Calculated properties

Within RPBE//rev-vdW-DF2, NH3 on Ir(111) with 1.9 hfac nm⁻² preadsorbed (1.61 nm² cell, hfac: hexafluoroacetylacetonate) (remark: the same calculation in rev-vdW-DF2 missed its lab check on clean surfaces) is found to have an adsorption energy E_ads (negative = bound) of -0.75 eV.
Within B3LYP-D4/C-PCM with no outer waters, aqueous [Fe(C2H4NO2)2(H2O)2] (octahedral, quintet, ligand bound by 2 amine N and 2 carboxyl O; ligand, in any protonation state: glycinate) is found to have a Fe–O(carboxy) bond length, shortest of 2.095 Å, a d_max(Fe–O_carboxyl) of 2.127 Å, a shortest interatomic distance from Fe to the ligand's amine N of 2.197 Å, a longest Fe–N_amine bond length of 2.208 Å and a Fe–OH2 bond length of 2.225 Å.
the reaction N2H4* → 2 NH2* on Rh(211) precovered with 1.7 (MeCp) per nm² (surface cell area 1.78 nm²) was studied in r2SCAN+rVV10//rev-vdW-DF2 (remark: not checked against measurements; the layer has a lower arrangement that the search missed; the slab's lower magnetic state isn't used), where its energy of reaction with all species adsorbed separately equals -2.38 eV.
Within r2SCAN on r2SCAN+rVV10 geometries, the reaction Ti-O + HBr → Ti-Br + H-O of one molecule with one Ti-O bond in amorphous TiO2 network (one bond chosen for a low-lying TS, d(Ti–O) = 1.92 Å, ∠Ti–O–Ti = 101° and 131° from this bond, 5 O on the attacked Ti, 3 Ti on the leaving O) (remark: the same calculation in r2SCAN+rVV10 missed its lab check on reaction energies; a learned potential made the glass; other bonds change too; the search is unsure in glasses with a metal; the molecule falls apart with no barrier; the attacked bond doesn't fully break) is found to have a reaction energy relative to the gas-phase molecule and the pristine glass (negative = exothermic) of 0.53 eV.
Within HSE06 ΔSCF on r2SCAN+rVV10 geometries, a surface O atom (bonded to 3 Cu, and to Si of the adsorbate; level with the adsorbate-free surface's top heavy atom) beside reacted SiMe3Cl (split into C3H9Si (on Cu and O) and Cl (on Cu)) on pristine Cu2O (111) facet (surface coverage 0.81 nm⁻²) (remark: its lab check passed, but had no case like this; another termination may be more stable; the surface is metastable, as it has a lower form; includes a rearrangement of the slab; other products may be lower) is found to have an O 1s core-level binding energy (CLBE, from the surface's pre-adsorption vacuum level, aligned to one measured peak) of 536.93 eV and a ΔBE(O 1s) vs. the substrate peak of 1.26 eV.
Within HSE06 ΔSCF on r2SCAN geometries, a vacancy of Cd in zinc-blende CdTe [F-43m] (charge -2, atom: Te with 3 Cd at 2.78 Å, 2.6 Å from the defect) (remark: such values missed their lab check, which had only other elements) is found to have a change in tellurium 3d binding energy from its perfect-crystal value of -1.00 eV.
Within PBEsol, the band of the antisymmetric deformation of CH3 bonded to N (12 modes per cell) at the reacting site after the step O-H* + Mo(NMe2)4 → O-Mo(NMe2)3* + HNMe2 on α-cristobalite SiO2(101) with 4.9 single silanols per nm² (1.6 nm² cell) (remark: such values missed their lab check in r2SCAN+rVV10; the product may have lower forms) is found to have an intensity-weighted average harmonic wavenumber of 1409 cm-1.
Within binary-encounter-Bethe (BEB) theory on G0W0 levels//ωB97X-D3(BJ), gaseous ZrCl3Br (name: bromotrichlorozirconium) (remark: not checked against measurements) is found to have a σ_ion (total, electron impact, 12 eV) of 0.135 Å², a σ_ion (total, electron impact, 15 eV) of 2.63 Å², a σ_ion (total, electron impact, 20 eV) of 7.38 Å², a σ_ion (total, electron impact, 30 eV) of 13.2 Å², a σ_ion (total, electron impact, 50 eV) of 17.5 Å² and a σ_ion (total, electron impact, 70 eV) of 18.1 Å².
Within harmonic transition-state theory on optB88-vdW//rev-vdW-DF2, the reaction MoHCp(CO)3* → MoH(CO)3* + (Cp)* on Mo(110) precovered with 11.4 O per nm² (surface cell area 1.75 nm²) (remark: the same calculation in rev-vdW-DF2 missed its lab check on clean surfaces' barriers; the layer has a lower arrangement that the search missed; the barrier may be far too high, as the path may not begin at the reactant's lowest pose; the layer rearranges into a higher form than its reference, and a lower one may exist; DFT didn't follow the whole path; may be too fast, as any rise to the separated fragments isn't counted) is found to have a log10 of the probability of reaction per impinging gas molecule at 300 °C, provided the layer does not block it of -17.7.
Within transition-state theory on r2SCAN+rVV10, one Ne atom in amorphous TiSi2O6 (at one cell's bottleneck, in a ring of 3 Ti, 4 Si and 7 O atoms, centred 2.22 Å from the nearest atom of the undisturbed glass, closest contact Ne to O 2.40 Å) (remark: not checked against measurements; a learned potential made the glass; uncertain by an order of magnitude or more; a real film may be far more permeable) is found to have a common logarithm of that cell's permeation coefficient in mol/(m s Pa) for a dilute gas at 25 °C of -20.5, a common logarithm of that cell's permeation coefficient in mol/(m s Pa) for a dilute gas at 200 °C of -18.0, a common logarithm of that cell's permeation coefficient in mol/(m s Pa) for a dilute gas at 400 °C of -16.6 and a common logarithm of that cell's permeation coefficient in mol/(m s Pa) for a dilute gas at 900 °C of -15.3.
gaseous AlC12H25N2, the monomer of Al2(C8H15N2)2(Et)4 (C8H15N2 has SMILES CCC(C)N=C1CCC[N-]1) (from the crystal, s.g. P21/c, 2 f.u./primitive cell) was studied in rev-vdW-DF2, where its harmonic frequency of the softest vibrational mode equals 15 cm-1.
rock salt ZnO with Zr on 4.17% of the cation sites and compensating vacancies on 4.17% of the cation sites (stress-free, one quasi-random Zn44Zr2O48 cell) was studied in r2SCAN+rVV10 (remark: this method missed its lab check), where its energy relative to the wurtzite phase equals 74.2 meV per formula unit.